DFT results

La2ScNiIr2Sn3 [Amm2, no. 38] by r2SCAN -> reflectance (λ = 450 nm) 51 %, reflectance (λ = 550 nm) 52 %, reflectance (λ = 633 nm) 53 %, reflectance (λ = 650 nm) 54 %
NiRhPtZn [I-4m2, no. 119] by r2SCAN -> reflectance (λ = 450 nm) 58 %, reflectance (λ = 550 nm) 66 %, reflectance (λ = 633 nm) 64 %, reflectance (λ = 650 nm) 64 %
Yb2Pd6In13 [C2/m] by r2SCAN -> reflectance (λ = 450 nm) 64 %, reflectance (λ = 550 nm) 66 %, reflectance (λ = 633 nm) 66 %, reflectance (λ = 650 nm) 67 %
RhCuAl2 [P4/mmm, no. 123] by r2SCAN -> reflectance (λ = 450 nm) 35 %, reflectance (λ = 550 nm) 36 %, reflectance (λ = 633 nm) 68 %, reflectance (λ = 650 nm) 71 %
Sr2PdPt4Ga3 [P-4m2] by r2SCAN -> reflectance (λ = 450 nm) 49 %, reflectance (λ = 550 nm) 51 %, reflectance (λ = 633 nm) 57 %, reflectance (λ = 650 nm) 58 %
Mg3Rh2IrIn3 [P-62m, no. 189] by r2SCAN -> reflectance (λ = 450 nm) 42 %, reflectance (λ = 550 nm) 51 %, reflectance (λ = 633 nm) 48 %, reflectance (λ = 650 nm) 48 %
Ga3Ge [Pm-3m, no. 221] by r2SCAN -> reflectance (λ = 450 nm) 90 %, reflectance (λ = 550 nm) 92 %, reflectance (λ = 633 nm) 92 %, reflectance (λ = 650 nm) 92 %
Zr5Sn3C [P6_3/mcm, no. 193] by r2SCAN -> reflectance (λ = 450 nm) 46 %, reflectance (λ = 550 nm) 50 %, reflectance (λ = 633 nm) 47 %, reflectance (λ = 650 nm) 47 %
Sc4AuSnN [Cmcm, no. 63] by r2SCAN -> reflectance (λ = 450 nm) 44 %, reflectance (λ = 550 nm) 49 %, reflectance (λ = 633 nm) 45 %, reflectance (λ = 650 nm) 46 %
La3SbTe2 [P-3m1, no. 164] by r2SCAN+rVV10 -> reflectance (λ = 450 nm) 28 %, reflectance (λ = 550 nm) 25 %, reflectance (λ = 633 nm) 24 %, reflectance (λ = 650 nm) 23 %
KInGe [P4/nmm, no. 129] by r2SCAN -> reflectance (λ = 450 nm) 40 %, reflectance (λ = 550 nm) 49 %, reflectance (λ = 633 nm) 53 %, reflectance (λ = 650 nm) 53 %
BaRhIn6 [P4/mmm, no. 123] by r2SCAN -> reflectance (λ = 450 nm) 60 %, reflectance (λ = 550 nm) 58 %, reflectance (λ = 633 nm) 57 %, reflectance (λ = 650 nm) 57 %
TlCrBr2F [P4/mmm, no. 123] by r2SCAN+U+rVV10 -> reflectance (λ = 450 nm) 15 %, reflectance (λ = 550 nm) 13 %, reflectance (λ = 633 nm) 22 %, reflectance (λ = 650 nm) 21 %
Ce6B2C3Br3 [P2/m, no. 10] by r2SCAN -> reflectance (λ = 450 nm) 29 %, reflectance (λ = 550 nm) 30 %, reflectance (λ = 633 nm) 31 %, reflectance (λ = 650 nm) 31 %
TiPdPtZn [F-43m] by r2SCAN -> reflectance (λ = 450 nm) 42 %, reflectance (λ = 550 nm) 40 %, reflectance (λ = 633 nm) 49 %, reflectance (λ = 650 nm) 51 %
LaAuPb [P6_3/mmc, no. 194] by r2SCAN -> reflectance (λ = 450 nm) 42 %, reflectance (λ = 550 nm) 49 %, reflectance (λ = 633 nm) 52 %, reflectance (λ = 650 nm) 52 %
NiAuSn6 [R-3, no. 148] by r2SCAN -> reflectance (λ = 450 nm) 78 %, reflectance (λ = 550 nm) 78 %, reflectance (λ = 633 nm) 82 %, reflectance (λ = 650 nm) 82 %
Ti3CO3 [P2_1/m, no. 11] by r2SCAN -> reflectance (λ = 450 nm) 19 %, reflectance (λ = 550 nm) 23 %, reflectance (λ = 633 nm) 42 %, reflectance (λ = 650 nm) 45 %
Sr2Pd3Al4Si [P-4m2] by r2SCAN -> reflectance (λ = 450 nm) 59 %, reflectance (λ = 550 nm) 69 %, reflectance (λ = 633 nm) 65 %, reflectance (λ = 650 nm) 65 %
YAgAu2Ga2 [P-3m1, no. 164] by r2SCAN -> reflectance (λ = 450 nm) 46 %, reflectance (λ = 550 nm) 54 %, reflectance (λ = 633 nm) 66 %, reflectance (λ = 650 nm) 66 %
V2RhGa [I4/mmm, no. 139] by r2SCAN -> reflectance (λ = 450 nm) 59 %, reflectance (λ = 550 nm) 59 %, reflectance (λ = 633 nm) 61 %, reflectance (λ = 650 nm) 60 %
Zr4NiP [P4/mcc] by r2SCAN -> reflectance (λ = 450 nm) 51 %, reflectance (λ = 550 nm) 57 %, reflectance (λ = 633 nm) 57 %, reflectance (λ = 650 nm) 57 %
BaCaGe3 [Cmcm, no. 63] by r2SCAN -> reflectance (λ = 450 nm) 39 %, reflectance (λ = 550 nm) 44 %, reflectance (λ = 633 nm) 39 %, reflectance (λ = 650 nm) 38 %
SrCa2Ge6 [P6/mmm, no. 191] by r2SCAN -> reflectance (λ = 450 nm) 53 %, reflectance (λ = 550 nm) 51 %, reflectance (λ = 633 nm) 49 %, reflectance (λ = 650 nm) 48 %